DFT results

## KI5O12 [C2, monoclinic]
r²SCAN results
ε∞: 3.88
lowest Γ-point optical vibrational wavenumber: 49 cm^-1
maximum phonon frequency ω_max at Γ (with NAC): 829 cm^-1
mean wavenumber of the polar vibrational modes: 67 cm^-1

## magnesium zinc telluride (MgZnTe2) [F-43m, cubic]
HSE06 results
calculated smallest direct band-gap energy Eg,dir: 2.28 eV

## Li2GeTeO6 [R3, rhombohedral]
r²SCAN results
remark: without LO-TO splitting
ω_max(Γ): 701 cm^-1

## caesium tetrafluoroaluminate [P-62m, hexagonal]
r²SCAN results
largest squared coupling factor of the longitudinal thickness mode: 0.1 %
maximum longitudinal piezoelectric coefficient d33: 1.5 pC/N
maximum longitudinal piezoelectric stress coefficient: 0.06 C/m2
largest transverse piezoelectric stress coefficient e31,f of a film clamped in plane: 0.08 C/m2
highest longitudinal piezoelectric g constant: 29.9 mV m/N
max. harvester FoM e31,f²/ε: 0.1 GPa

## Sr2MnZnSb2F2 [P-4m2, tetragonal]
HSE06 results
calculated band gap: 1.54 eV

## lanthanum carbide (LaC) [I4/mmm, tetragonal]
r²SCAN results
max. atomic moment: 0.66 μ_B
saturation magnetic polarisation Js: 0.27 T
magnitude of the spin polarization at the Fermi level: 63 %
magnetic energy difference ΔE = E_other − EFM (lowest-energy other order): 5.5 meV per magnetic atom

## cesium potassium terbium chloride (CsK2TbCl6) [R3, rhombohedral]
PBEsol results
remark: 4f levels left out
calculated smallest direct band-gap energy Eg,dir: 5.40 eV

## Pt4Hg2Si [P4/mmm]
isotropic Eliashberg theory in r2SCAN results
Tc obtained from the isotropic Eliashberg equations with the r²SCAN functional: 0.0 K

## cesium zirconium tin telluride (Cs2ZrSnTe4) [C2/c, monoclinic]
r2SCAN+rVV10 results
lowest optical phonon frequency: 19 cm^-1
maximum phonon frequency ω_max at Γ (with NAC): 205 cm^-1

## indium thiobromide [Pmmn, orthorhombic]
an independent-particle absorption spectrum (r2SCAN+rVV10, shifted to HSE06's gap) results
birefringence at a wavelength of 589 nm: 0.163
real part of the complex refractive index at 589 nm: 2.44
calculated absorption onset offset E_onset − Eg: 0.50 eV

## zirconium(I) chloride [R-3m, rhombohedral]
r²SCAN results
mass per unit volume: 4.46 g cm⁻³
energy above the convex hull of competing phases: -63 meV/atom
atomisation energy per atom: 5.03 eV atom⁻¹
N(EF): 0.21 per eV per atom

## Zr2WC2P [R3m, rhombohedral]
r²SCAN results
E_f: -0.81 eV atom⁻¹